First-principles data

Si–O bond cleavage in Si(OSiH<sub>3</sub>)(OH)F-OSiH<sub>3</sub> (a cluster model of SiO<sub>2</sub>) by HF in aqueous solution, 3 added explicit waters, c(etchant) = 1 mol/L, associative path instead of the lowest path located | ωB97M-V/SMD//B3LYP-D4 (remark: this method missed its lab check) | ΔG‡ at 25 °C (maximum rise in G from the reactants or any prior minimum) 44.7 kJ/mol
wet-etch step in which aqueous Cl⁻ breaks the Sn-O bond of the SnO<sub>2</sub> cluster model Sn(OH)<sub>3</sub>-OSn(OH)<sub>3</sub>, pathway with the entering group first bound to the metal, at 1 M etchant with 3 more explicit waters | LC-ωPBE-D3(BJ)/SMD//B3LYP-D4 (remark: this method missed its lab check; the metal has fewer neighbors than in many solids, so may react far more easily than its film; the metal may hold too few waters; ωB97M-V's barriers on metals are below measured ones; forms with a further bridge, which can be much lower, were left out) | ΔG‡ at 25 °C (maximum rise in G from the reactants or any prior minimum) 46.5 kJ/mol | log10 of the pseudo-first-order Eyring rate constant per bond in s⁻¹ at 25 °C and 1 mol/L etchant 4.7
the aqueous cleavage of the Si-C bond of SiF3-CH3 (a cluster model of a low-k organosilicate) by HF2⁻, 2 further explicit waters, etchant at 1 mol/L, associative path | ωB97M-V/C-PCM//B3LYP-D4 (remark: this method missed its lab check) | ΔG‡ at 25 °C (maximum rise in G from the reactants or any prior minimum) 120.5 kJ/mol | log10 of the pseudo-first-order Eyring rate constant per bond in s⁻¹ at 25 °C and 1 mol/L etchant -8.3
HF<sub>2</sub>⁻-mediated Si–O cleavage of Si(OH)<sub>3</sub>-OGe(OH)<sub>3</sub>, a cluster model of oxidized SiGe, in aqueous solution, extra explicit waters: 3, etchant: 1 M, mechanism: associative | PBE0-D3(BJ)/SMD//B3LYP-D4 (remark: this method missed its lab check) | ΔG‡ at 25 °C (maximum rise in G from the reactants or any prior minimum) 48.2 kJ/mol | log10 of the pseudo-first-order Eyring rate constant per bond in s⁻¹ at 25 °C and 1 mol/L etchant 4.4
H<sub>2</sub>PO<sub>4</sub>⁻-assisted hydrolysis of the Si–N bond in Si(NH<sub>2</sub>)<sub>2</sub>(OH)-NHSiH<sub>3</sub> (a silicon nitride cluster model) in aqueous solution, extra explicit waters: 3, etchant: 1 M, mechanism: associative | r2SCAN-D4/SMD//B3LYP-D4 (remark: this method missed its lab check; probably overstates the barrier, as another protonated group would leave first; ωB97M-V's Si-N barriers are far below those from measured etch rates) | ΔG‡ at 25 °C (maximum rise in G from the reactants or any prior minimum) 44.8 kJ/mol | log10 of the pseudo-first-order Eyring rate constant per bond in s⁻¹ at 25 °C and 1 mol/L etchant 4.9
aqueous-phase Si–O bond scission in the SiO<sub>2</sub> cluster model Si(OSiH<sub>3</sub>)<sub>3</sub>-OH by HF in the presence of H<sub>3</sub>PO<sub>4</sub>, microsolvated by 3 additional H2O, c(preassociated etchant) = 1 mol/L, associative path | LC-ωPBE-D3(BJ)/SMD//B3LYP-D4 (remark: this method missed its lab check) | ΔG‡ at 25 °C (maximum rise in G from the reactants or any prior minimum) 55.6 kJ/mol | log10 k (Eyring, per bond, k in s⁻¹, 25 °C, 1 M preassociated etchant) 3.0
Si–O bond cleavage in Si(OH)F<sub>2</sub>-OSiH<sub>3</sub> (a cluster model of SiO<sub>2</sub>) by H<sub>2</sub>SO<sub>4</sub> in aqueous solution, microsolvated by 3 additional H2O, c(preassociated etchant) = 1 mol/L, associative path | ωB97M-V/C-PCM//B3LYP-D4 (remark: this method missed its lab check) | ΔG‡ at 25 °C (maximum rise in G from the reactants or any prior minimum) 70.0 kJ/mol | log10 k (Eyring, per bond, k in s⁻¹, 25 °C, 1 M preassociated etchant) 0.5
oxidation by aqueous H<sub>2</sub>O<sub>2</sub> of the Si–Si bond in silicon modeled as a Si(OH)F<sub>2</sub>–SiH<sub>3</sub> cluster, 3 additional explicit water molecules, 1 M etchant, stepwise oxidation | LC-ωPBE-D3(BJ)/SMD//B3LYP-D4 (remark: this method missed its lab check) | ΔG‡ at 25 °C (maximum rise in G from the reactants or any prior minimum) 93.5 kJ/mol | log10 of the pseudo-first-order Eyring rate constant per bond in s⁻¹ at 25 °C and 1 mol/L etchant -3.6
hydrolysis of the Ge–H bond in the germanium cluster model GeH(GeH<sub>3</sub>)<sub>2</sub>–H in aqueous solution, 3 additional explicit water molecules, pure water, direct pathway without an adduct | ωB97M-V/C-PCM//B3LYP-D4 (remark: this method missed its lab check; ωB97M-V's barriers for Ge and SiGe are far above those from measured etch rates) | ΔG‡ at 25 °C (maximum rise in G from the reactants or any prior minimum) 199.9 kJ/mol | lg(k/s⁻¹) per bond from Eyring theory in pure H2O at 25 °C -22.2
Ti(OH)<sub>3</sub>-NHTi(OH)<sub>3</sub> + H<sub>3</sub>PO<sub>4</sub> reaction in water (Ti–N cleavage, cluster model of an oxidized Ti nitride surface), pathway with the entering group first bound to the metal, at 1 M etchant with 3 more explicit waters | ωB97M-V/SMD//B3LYP-D4 (remark: this method missed its lab check; the metal has fewer neighbors than in many solids, so may react far more easily than its film; the metal may hold too few waters; ωB97M-V's barriers on metals are below measured ones; forms with a further bridge, which can be much lower, were left out) | ΔG‡ at 25 °C (maximum rise in G from the reactants or any prior minimum) 41.8 kJ/mol | log10 of the pseudo-first-order Eyring rate constant per bond in s⁻¹ at 25 °C and 1 mol/L etchant 5.5
HF-facilitated hydrolytic rupture of the germanium–fluorine bond of [GeF<sub>4</sub>-F]⁻ under aqueous conditions, 3 added explicit waters, c(etchant) = 1 mol/L, associative path instead of the lowest path located | PBE0-D3(BJ)/SMD//B3LYP-D4 (remark: this method missed its lab check) | ΔG‡ at 25 °C (maximum rise in G from the reactants or any prior minimum) 71.1 kJ/mol
cleavage of the Si–C bond in Si(CH<sub>2</sub>SiH<sub>3</sub>)<sub>2</sub>(OH)-CH<sub>2</sub>SiH<sub>3</sub> (model cluster for SiC or SiCO) by aqueous OH⁻, extra explicit waters: 3, etchant: 1 M, mechanism: associative | LC-ωPBE-D3(BJ)/SMD//B3LYP-D4 (remark: this method missed its lab check) | ΔG‡ at 25 °C (maximum rise in G from the reactants or any prior minimum) 134.2 kJ/mol | log10 of the pseudo-first-order Eyring rate constant per bond in s⁻¹ at 25 °C and 1 mol/L etchant -10.7